First-principles data

Compound & Symmetry & System & expt. & Functional & Remark & Result \\
\hline
Fe & I4/mmm, No. 139 & -1.5% biaxial strain in the (001) plane & Fe (bct, I4/mmm): saturation moment per atom = 2.2 μB (40 K, 0.8 nm film on MgO(001), Au capped, polarised neutron reflection) & PBEsol & - & magnetic moment per atom 0.00 μ_B/atom \\
SnSiO$_{4}$ & C222$_{1}$, No. 20 & -2% biaxial strain in the (001) plane & - & PBEsol & - & E$_{strain}$ 1.223 meV atom⁻¹; avg. in-plane stress (+ = tension) -0.386 GPa \\
B2 TiCo & - & - & - & WC & - & magnetic moment per atom 0.40 μ_B/atom \\
SnZnO$_{2}$ & P4mm, No. 99 & - & - & PBEsol & - & directional harmonic mean hole mass ⟨1/m$_{h}$*⟩⁻¹ 1.489 mₑ \\
NbTi$_{3}$O$_{8}$ & C222, No. 21 & +0.5% biaxial strain in the (001) plane & - & PBE & - & calculated VBM–CBM gap 0.00 eV \\
HfZrGe$_{2}$O$_{8}$ & P2, No. 3 & +0.5% biaxial strain in the (100) plane & - & PBEsol & - & E$_{strain}$ 0.396 meV atom⁻¹; avg. in-plane stress (+ = tension) 1.040 GPa \\
alpha-PbO$_{2}$ & - & -1% biaxial strain in the (100) plane & - & PET-OMAD-S+D3(BJ) (machine-learned potential) & - & lowest zone-center optical phonon frequency (negative if imaginary) 63.63 cm^-1 \\
WMo3 & P2/m & +1.2% uniaxial strain along [001] & - & PBEsol & - & cell volume per atom 15.5 A^3/atom \\
Pt$_{2}$SiO$_{4}$ & Fd$\bar{3}$m, No. 227 & on the lattice of Ni2SiO4 & - & PBEsol & - & average nearest-neighbor distance 1.725 Å; average distance from the Pt site to its 6 nearest neighbors 2.104 Å \\
AlN & P6$_{3}$/mmc, No. 194 & started as NiAs type & AlN (P63mc): transverse speed of sound = 6.27 km/s (ceramic, density 3.23 g/cm3), Debye temperature = 950 K & PW91 & - & polycrystalline transverse sound velocity 6.678 km s⁻¹; Debye temperature Θ$_{D}$ from the average sound velocity 1072 K \\
SnSSe & - & sheet & - & PBE & - & unit-cell parameter a 3.790 Å; lattice parameter b 6.550 Å; average nearest-neighbor distance 2.652 Å; thickness between the outermost atoms 3.256 Å \\
Co$_{6}$TiSiGe$_{5}$ & P6mm, No. 183 & - & - & r2SCAN & - & magnetic moment per atom 0.28 μ_B/atom \\
Ag$_{4}$C$_{2}$N$_{3}$F$_{3}$ & P$\bar{6}$2m, No. 189 & - & - & PBE+D3(BJ) & - & heat of formation 0.41 eV atom⁻¹ \\
Ge$_{2}$STe & Pm, No. 6 & +1.5% shear strain between [001] and [010] & - & PBEsol & - & E$_{strain}$ 0.174 meV atom⁻¹; shearing stress (τ) 0.156 GPa \\
CdHfMoO$_{6}$ & P312, No. 149 & - & - & vdW-DF-C09 & - & bulk modulus B 135 GPa \\
SnGeS$_{2}$Se$_{2}$ & - & isolated sheet & - & rSCAN & doubtful & electron affinity 5.85 eV \\